Calculated properties

Q: What does rev-vdW-DF2 give for the reaction Mo((CH3)3CN)2(N(CH3)2)2(g) + 2 SiH3CH3(g) → MoSi2(s) + 2 CH3C(CH2)CH3(g) + 2 CH3NCH2(g) + 2 HCN(g) + 7 H2(g) (remark: this method missed its lab check, putting depositions too far uphill)?
A: The ΔE_rxn (electronic) is 6.40 eV, the free energy of reaction, ΔGr, at 200 °C and a partial pressure of 1 bar for each gas is -1.24 eV, the free energy of reaction, ΔGr, at 300 °C and a partial pressure of 1 bar for each gas is -2.56 eV and the free energy of reaction, ΔGr, at 400 °C and a partial pressure of 1 bar for each gas is -3.90 eV.

Q: What does RPBE//rev-vdW-DF2 give for breakdown of CHCHC already adsorbed on N/Ti-terminated TiN(100) into CHC* and CH* (remark: not checked against measurements)?
A: The reaction energy relative to isolated adsorbed species, without coadsorbate interactions is 1.06 eV.

Q: What does detailed balance with unit sticking on RPBE//rev-vdW-DF2 give for AlCp adsorbed on Al-terminated RuAl(100) (remark: the same calculation in rev-vdW-DF2 missed its lab check on binding energies)?
A: The base-10 logarithm of the desorption rate constant in s⁻¹ at 200 °C is 11.8, the base-10 logarithm of the desorption rate constant in s⁻¹ at 300 °C is 12.4 and the base-10 logarithm of the desorption rate constant in s⁻¹ at 400 °C is 12.8.

Q: What does r2SCAN ΔSCF on r2SCAN+rVV10 geometries give for an F atom (in F3Si; bonded to Si; one of 3 alike) of reacted SiF4 (split into F3Si (on O) and F (on Mo)) on O-covered Mo(110) (0.50 ML, threefold sites, 2×1) (coverage = 0.89/nm2) (remark: its lab check passed, but had no case like this; other products may be lower)?
A: The Fermi-referenced F 1s XPS binding energy calibrated to a single measured peak is 687.25 eV.

Task: estimate the r2SCAN+rVV10 result for t-Hf0.5Zr0.5O2:La (P42/nmc) with 6.25% La on the cation sublattice and 1.56% charge-compensating V_O on the O sublattice (in-plane lattice fixed to the polar phase's (111) plane at +2% biaxial strain, most stable orientation of this phase, one Hf15Zr15La2O63 special quasirandom structure) (remark: the tetragonal cell is distorted, and is tetragonal only on average).
Answer: mean Born dynamical charge of La 4.27 e, mean Born dynamical charge of Hf 5.23 e, mean Born dynamical charge of Zr 5.31 e and mean Born dynamical charge of O -2.64 e

Q: What does scalar-relativistic r2SCAN give for an isolated pair of neutral K and Au atoms (lowest electronic state found, spin-unrestricted)?
A: The ⟨S**2⟩ at r = 1.3 Å is 0.00, the ⟨S**2⟩ at r = 1.4 Å is 0.00, the ⟨S**2⟩ at r = 1.5 Å is 0.00, the ⟨S**2⟩ at r = 1.6 Å is 0.00, the ⟨S**2⟩ at r = 1.8 Å is 0.00 and the ⟨S**2⟩ at r = 2 Å is 0.00.

Q: What does r2SCAN with semicore states give for an In atom (bonded to 6 O at 2.10 to 2.31 Å) in low-density non-crystalline InGaZnO4 (mass density 4.75 g/cm³) (quenched sample no. 6, free of defects) (remark: such values missed their lab check, which had only other elements; a learned potential made the glass)?
A: The ¹¹⁵In quadrupolar coupling constant C_Q is -236 MHz.

Q: What does B2GP-PLYP-D3(BJ)//ωB97X-D3(BJ) give for the gas-phase dissociative ionization e⁻ + ZrCpBr → ZrBr + Cp⁺ + 2 e⁻ (remark: not checked against measurements; a ground state's spin is unsure)?
A: The 0 K thermochemical threshold energy is 13.40 eV.